Calculated properties

formula  symmetry  functional  mixing enthalpy with respect to Cm Mg3ZnSe4 and Cm Mg3ZnS4 [meV atom⁻¹]
ordered Mg0.75Zn0.25Se0.5S0.5  No. 8  GGA-PBEsol  8.794